{"compound": "V_O–Cl complex near the a-SiO2/a-InGaZnO4 interface", "system": "in the amorphous InGaZnO4, 3.3 Å away from interface 1", "method": "hybrid DFT (HSE06)", "remark": "one site in one model; includes a wider rearrangement of the stack; not checked against measurements", "E_bind of Cl (isolated-atom reference, positive = stable against loss of the atom), same charge +1 with and without the atom [eV]": 2.45}
{"compound": "V_O–Cl complex near the a-Al2O3/a-InGaZnO4 interface", "system": "in the amorphous InGaZnO4, 2.4 Å away from interface 1", "method": "hybrid DFT (HSE06)", "remark": "one site in one model; not checked against measurements", "E_bind of Cl (isolated-atom reference, positive = stable against loss of the atom), same charge +1 with and without the atom [eV]": 3.89}
{"compound": "V_O–Cl complex near the a-HfO2/a-In2O3 interface", "system": "in the amorphous In2O3, 6.5 Å away from interface 1", "method": "DFT (r2SCAN)", "remark": "one site in one model; not checked against measurements", "E_bind of Cl (isolated-atom reference, positive = stable against loss of the atom), same charge +1 with and without the atom [eV]": 4.09}
{"compound": "Si dangling bond (backed by three N) with added Cl near the interface of SiO2 on Si3N4", "system": "in the amorphous Si3N4, 6.8 Å away from interface 1", "method": "HISS", "remark": "one site in one model; the site was built around H, so may be tight; a lower structure may be missing; not checked against measurements", "E_bind of Cl (isolated-atom reference, positive = stable against loss of the atom), same charge +1 with and without the atom [eV]": 0.09, "Cl binding energy with E_F at midgap of a-Si3N4 (free-atom reference, positive = bound) [eV]": 2.13, "energy required to remove the Cl atom to a free atom, with the Fermi level at the CBM of amorphous Si3N4 [eV]": 2.33}